atomic H adsorbed on α-quartz SiO2(0001) with 9.7 F per nm², 0.70/nm² coverage / r2SCAN+rVV10 / deformation energy of the surface: 0.00 eV / interaction energy of the deformed adsorbate and surface: -0.07 eV / non-local dispersion part of the adsorption energy: -0.03 eV / change in zero-point vibrational energy on adsorption: 0.03 eV / highest-frequency harmonic mode of the adsorbate: 210 cm^-1